{"formula": "gas-phase reaction Rh(EtCp)(CO)2 + OH ⟶ Rh(cyclo[C(CH₂CH₂)CHCHCHCH])(CO)₂ + H₂O, an abstraction", "xc": "transition-state theory with Eckart tunneling on PW6B95-D3(BJ)//ωB97X-D3(BJ)", "remark": "not checked against measurements", "log₁₀ of the second-order rate constant (cm³ molecule⁻¹ s⁻¹) in the infinite-pressure limit at 100 °C": -12.1, "log₁₀ of the second-order rate constant (cm³ molecule⁻¹ s⁻¹) in the infinite-pressure limit at 200 °C": -12.4, "log₁₀ of the second-order rate constant (cm³ molecule⁻¹ s⁻¹) in the infinite-pressure limit at 300 °C": -12.6, "log₁₀ of the second-order rate constant (cm³ molecule⁻¹ s⁻¹) in the infinite-pressure limit at 400 °C": -12.6}
{"formula": "amorphous InGaZnO4 with 6.9 OH per nm²", "case": "band of the Hf-O stretch of OH bonded to Hf and In (mixed with the In-O stretch of OH bonded to Hf and In; one mode per cell) at the reacting site after the step O-HfCl3* + H2O → O-HfCl2(OH)* + HCl (earlier: HfCl4 binds at O-H and loses Cl as HCl), 1.2 nm² cell", "xc": "GGA-PBEsol", "remark": "one small patch, and a learned potential made the glass; other bonds also changed, which the equation doesn't show; the product may have lower forms", "average interatomic distance in the bonds that stretch [Å]": 2.163}
{"formula": "the reaction Ir(CH2CHCHCH2)* → Ir* + CH2CHCHCH2* on Ir(100)", "xc": "r²SCAN+rVV10//rev-vdW-DF2", "remark": "this method puts whole depositions too far uphill", "ΔE of reaction with adsorbates at infinite separation [eV]": -0.01}
{"formula": "the gas-phase dissociation SbCl2(NiPr2) → SbCl(NiPr2) + Cl", "xc": "PBE0-D3(BJ)//ωB97X-D3(BJ)", "remark": "not checked against measurements", "bond dissociation energy D_0 [eV]": 3.50}
{"formula": "cleavage of HCHO* into HCO* and H* on the (0001) face of ruthenium predosed with 3.1 Me-amd per square nanometre", "case": "1.59 nm² cell, Me-amd: N,N'-dimethylacetamidinate", "xc": "harmonic transition-state theory on r²SCAN+rVV10//rev-vdW-DF2", "remark": "the same calculation in rev-vdW-DF2 missed its lab check on clean surfaces' barriers; an adsorbed state may be short-lived", "log10 of the site-normalized backward rate constant in s⁻¹ at unit coverages, 300 °C": 7.4}
{"formula": "α-quartz SiO2", "sg": "P3221", "case": "Ga on Si's site next to Mg on Si's site, in its lowest form at each charge", "xc": "HSE", "remark": "the pair may not be bound; its two charges lie on unlike sites or axes; not checked against measurements", "E(1−/2−) - E_VBM [eV]": 3.50}
{"formula": "AlP:O (F-43m, N_O = 3.8×10²⁰ cm⁻³, 1.56% of P sites)", "case": "ordered array of charge-neutral dopants, undoped r2SCAN cell parameters, dopant point group 3m", "xc": "r²SCAN", "remark": "not checked against measurements", "average first-shell distance around oxygen [Å]": 2.225, "d_min(O–NN) [Å]": 1.908, "maximum nearest-neighbour distance of O [Å]": 3.177, "O off-center displacement [Å]": 0.66, "spin magnetic moment per dopant atom [Bohr magnetons]": 1, "⟨dNN⟩ of the replaced atom in the pure host [Å]": 2.372}
{"formula": "a Si vacancy near the interface of SiO2 on 4H-SiC(1-100)", "case": "5.5 Å into the 4H-SiC from interface 1, at a site bonded to 4 C", "xc": "HSE", "remark": "one site in one model; the defect moves or rebonds away from this site; this method missed its lab check", "E(+1/0) − EV, with EV of amorphous SiO₂ [eV]": 4.22, "E_CBM(a-SiO₂) − ε(+1/0) [eV]": 3.25, "trap energy ET − EV for the 0/-1 transition, with EV of 4H-SiC [eV]": 2.27, "0/-1 transition level below the CBM of 4H-SiC [eV]": 0.86, "E(0/-1) − EV, with EV of amorphous SiO₂ [eV]": 4.43, "E_CBM(a-SiO₂) − ε(0/-1) [eV]": 3.05}